formula	symmetry	case	method	remark	result
amorphous InGaZnO4 with 6.9 OH per nm²	-	C atom (bonded to 2 H, C and Ga; one of 3 alike) of intact adsorbed GaEt3, coverage 0.86 per nm²	PBEsol ΔSCF on r2SCAN+rVV10 geometries	not checked against measurements; one small patch, and a learned potential made the glass; the surface is metastable, as it has a lower form	core-level C 1s binding-energy shift (relative to C bonded to 2 H, C and Ga in gaseous GaEt3) -1.40 eV
bare Ru(0001)	-	C atom (in C9H15Pt; bonded to H, 2 C and Pt, and to Ru of the surface; C-C 1.46 to 1.48 Å, C-Pt 2.42 Å, C-surface Ru 2.24 Å; one of 2 alike) of the adsorbed product of the step Pt(MeCp)Me3 → C9H15Pt* + H* (Pt(MeCp)Me3 dissociates at a C-H bond of the ring's methyl), coverage 0.99 per nm²	PBEsol ΔSCF on r2SCAN+rVV10 geometries	not checked against measurements; the product may have lower forms	core-level C 1s binding-energy shift (relative to C bonded to H, 2 C and Pt in gaseous Pt(MeCp)Me3, 1.43, 1.43 and 2.33 Å from its heavy neighbours, after adding the adsorbate-free surface's work function) -0.18 eV
clean (100) surface of silicon with p(2×2) ordering of buckled dimers	-	C atom (in CO; bonded to O, and to Si of the surface) of reacted Mo(CO)6 (split into C5MoO5 (on Si) and CO (on Si)), adsorbed at an areal density of 0.85/nm²	PBEsol ΔSCF on r2SCAN+rVV10 geometries	not checked against measurements; other products may be lower; less sure, as electrons probably drifted into a level that the hole pulls down	core-level C 1s binding-energy shift (relative to C bonded to O and Mo in gaseous hexacarbonylmolybdenum) -1.89 eV
(101) face of alpha-cristobalite SiO2 carrying 4.9 hydroxyls per square nanometre as single silanols	-	C atom (in a molecule with no bond to the surface; bonded to 3 H and N; one of 6 alike) of intact adsorbed HfCp(NMe2)3, adsorbed at an areal density of 0.61/nm²	HSE06 ΔSCF on r2SCAN+rVV10 geometries	not checked against measurements	C 1s core-level shift relative to C bonded to 3 H and one N in gas-phase CpHf(NMe2)3 0.61 eV
pristine W(110)	-	C atom (in C3H9Si; bonded to 3 H and Si) of reacted SiMe3Cl (split into C3H9Si (on W) and Cl (on W)), adsorbed at an areal density of 0.88/nm²	RPBE ΔSCF on r2SCAN+rVV10 geometries	not checked against measurements; other products may be lower	C 1s XPS chemical shift vs. C bonded to 3 H and Si in TMCS vapor with the work function of the adsorbate-free surface added -1.62 eV
β-Si3N4(0001) surface with 6.0 NH2 and 6.0 NH groups per nm²	-	C atom (in C3H7Cl2Si; bonded to 2 H, C and Si) of the adsorbed product of the step N-H* + Si(nPr)Cl3 → N-Si(nPr)Cl2* + HCl, adsorbed at an areal density of 0.67/nm²	r2SCAN ΔSCF on r2SCAN+rVV10 geometries	not checked against measurements; the product may have lower forms	core-level C 1s binding-energy shift (relative to C bonded to 2 H, C and Si in gaseous Si(nPr)Cl3) -1.92 eV; initial-state part of the C 1s shift (relative to C bonded to 2 H, C and Si in gaseous Si(nPr)Cl3) -1.04 eV; final-state (screening) part of the C 1s shift (relative to C bonded to 2 H, C and Si in gaseous Si(nPr)Cl3) -0.88 eV
bare, unpassivated (110) RuAl	-	C atom (in C2H6Al; bonded to 3 H and Al, and to Ru of the surface) of reacted AlHMe2 (split into C2H6Al (on Ru) and H (on Ru)), adsorbed at an areal density of 1.00/nm²	RPBE ΔSCF on r2SCAN+rVV10 geometries	not checked against measurements; other products may be lower	core-level C 1s binding-energy shift (relative to C bonded to 3 H and Al in gaseous AlHMe2, after adding the adsorbate-free surface's work function) -1.47 eV
hydroxylated α-Al2O3(0001), with 15.3 bridging OH per nm²	-	C atom (bonded to 2 O and C) of intact adsorbed CF3COOH, coverage 0.73 per nm²	PBEsol ΔSCF on r2SCAN+rVV10 geometries	not checked against measurements; partly dissociated, with a bond stretched by over 18%; less sure, as electrons probably drifted into a level that the hole pulls down	C 1s core-level shift with respect to C bound to 2 O and another C in gaseous CF3COOH -2.84 eV
4H-SiC	P63mc	O on C's site next to a vacancy of C, 4H polytype, charge 0, on the C site with 4 Si at 1.89 Å and the C site with 4 Si at 1.88 to 1.90 Å, atom: C with 4 Si at 1.85 to 1.92 Å, 3.0 Å from the defect	HSE06 ΔSCF on r2SCAN geometries	such values missed their lab check	C 1s core-level shift relative to the same site in the perfect crystal 0.30 eV; C 1s XPS chemical shift vs. the mean of all carbon sites in the defect-free crystal 0.27 eV
clean monoclinic HfO2(-111) slab	-	C atom (bonded to H, N and C; one of 2 alike) of intact adsorbed pyridine, adsorbed at an areal density of 0.76/nm²	r2SCAN ΔSCF on r2SCAN+rVV10 geometries	not checked against measurements	core-level C 1s binding-energy shift (relative to C bonded to H, N and C in gaseous pyridine) 0.09 eV; initial-state part of the C 1s shift (relative to C bonded to H, N and C in gaseous pyridine) 1.40 eV; final-state (screening) part of the C 1s shift (relative to C bonded to H, N and C in gaseous pyridine) -1.31 eV
TiN(111) covered by 2/3 ML O + 1/3 ML OH, both on the N sites that continue the bulk lattice	-	C atom (bonded to 2 H, C and Ga; one of 3 alike) of intact adsorbed GaEt3, adsorbed at an areal density of 1.08/nm²	RPBE ΔSCF on r2SCAN+rVV10 geometries	not checked against measurements; an idealized termination; the hole is probably overscreened in this small cell	core-level C 1s binding-energy shift (relative to C bonded to 2 H, C and Ga in gaseous GaEt3, after adding the adsorbate-free surface's work function) -1.93 eV
pristine Ir(111)	-	C atom (in C9H17N2Zr; bonded to 3 H and N; one of 4 alike) of reacted ZrCp(NMe2)3 (split into C9H17N2Zr (on Ir) and C2H6N (on Ir)), adsorbed at an areal density of 0.98/nm²	PBEsol ΔSCF on r2SCAN+rVV10 geometries	not checked against measurements; other products may be lower	C 1s XPS chemical shift vs. C bonded to 3 H and N in gas-phase CpZr[N(CH3)2]3 (adsorbate-free surface work function added) -0.10 eV
pristine (10-10)-oriented slab of wurtzite-phase ZnO	-	C atom (in C9H24HfN3; bonded to 3 H and C; one of 3 alike) of the adsorbed product of the step Hf(NEtMe)4 → Hf(NEtMe)3* + NEtMe*, adsorbed at an areal density of 0.75/nm²	r2SCAN ΔSCF on r2SCAN+rVV10 geometries	not checked against measurements; the product may have lower forms	C 1s core-level shift vs. C bound to 3 H and another C in gas-phase TEMAH -0.02 eV; initial-state part of the C 1s shift (relative to C bonded to 3 H and C in gaseous Hf(NEtMe)4) 0.98 eV; final-state (screening) part of the C 1s shift (relative to C bonded to 3 H and C in gaseous Hf(NEtMe)4) -1.00 eV
Mo(110), with half a layer of O in threefold hollows (2×1)	-	C atom (in C3H3N2; bonded to 2 N, and to 2 Mo of the surface) of reacted imidazole (split into C3H3N2 (on Mo) and H (on Mo)), coverage 0.89 per nm²	RPBE ΔSCF on r2SCAN+rVV10 geometries	not checked against measurements; other products may be lower	core-level C 1s binding-energy shift (relative to C bonded to H and 2 N in gaseous imidazole, after adding the adsorbate-free surface's work function) -1.72 eV
bare NiSi(010), in the setting Pnma, whose b is the shortest axis	-	C atom (in C2H5; bonded to 3 H and C) of reacted AlEt3 (split into C4H10Al (on Ni) and C2H5 (on Si)), coverage 0.89 per nm²	PBEsol ΔSCF on r2SCAN+rVV10 geometries	not checked against measurements; the thin slab distorts; the surface is metastable, as it has a lower form; other products may be lower	core-level C 1s binding-energy shift (relative to C bonded to 3 H and C in gaseous AlEt3, after adding the adsorbate-free surface's work function) -1.24 eV
nitrided SiO2 on the (0001) and (000-1) faces of 4H-SiC	-	C atom (bonded to 4 Si at 1.88 to 1.93 Å; 0.7 Å into the 4H-SiC from the interface at the C face (000-1) of 4H-SiC) in a stack	r2SCAN ΔSCF on HSE06 geometries	atoms' shifts narrowly missed their lab check; one small model of the interface	ΔBE(C 1s) vs. the 4H-SiC interior mean 0.66 eV
cubic diamond (carbon)	-	H–N complex (H_i–N_C), charge 0, atom: C with 1 H at 1.04 Å and 3 C at 1.49 Å, 1.0 Å from the defect	HSE06 ΔSCF on r2SCAN geometries	such values missed their lab check; it made C-H's shift too negative	C 1s core-level shift relative to the perfect crystal -2.35 eV
bare NiAl(110)	-	C atom (bonded to 2 H, O and C; one of 4 alike) of intact adsorbed Si(OEt)4, coverage 1.08 per nm²	r2SCAN ΔSCF on r2SCAN+rVV10 geometries	not checked against measurements; partly dissociated, with a bond stretched by over 18%; the hole is probably overscreened in this small cell	core-level C 1s binding-energy shift (relative to C bonded to 2 H, O and C in gaseous Si(OEt)4, after adding the adsorbate-free surface's work function) -0.38 eV; final-state (screening) part of the C 1s shift (relative to C bonded to 2 H, O and C in gaseous Si(OEt)4, after adding the adsorbate-free surface's work function) -1.70 eV
bare, unpassivated (10-10) AlN	-	C atom (bonded to 3 H and N; one of 4 alike) of intact adsorbed SiMe2(NMe2)2, adsorbed at an areal density of 1.08/nm²	HSE06 ΔSCF on r2SCAN+rVV10 geometries	not checked against measurements; at best metastable, as a reacted form is lower	C 1s BE shift referenced to C attached to 3 H and one N in BDMADMS vapor 0.50 eV
bare anatase-phase TiO2 (101) substrate	-	C atom (bonded to 3 H and O) of intact adsorbed MeOH, adsorbed at an areal density of 0.86/nm²	r2SCAN ΔSCF on r2SCAN+rVV10 geometries	not checked against measurements	shift in carbon 1s binding energy from that of C bonded to 3 H and O in methanol vapor -0.18 eV; initial-state part of the C 1s shift (relative to C bonded to 3 H and O in gaseous MeOH) 1.22 eV; final-state (screening) part of the C 1s shift (relative to C bonded to 3 H and O in gaseous MeOH) -1.40 eV